Simulation summary

formula & system & theory & remark & mean ΔE$_{rxn}$ per molecule [eV] \\
\hline
amorphous HfO2 with 6.7 OH per nm² & full inhibitor layer of (dimethylamino)dimethyl(3,3,3-trifluoropropyl)silane (bound by SiMe2(C2H4CF3)(NMe2) + H* → SiC5H10F3* + C2H7N), 1.19 nm² cell, 1.7 molecules per nm² & optB88-vdW//r2SCAN+rVV10 & r2SCAN+rVV10 missed its lab check on layers' densities and losses; one patch of a glass that a learned potential made & -1.37 \\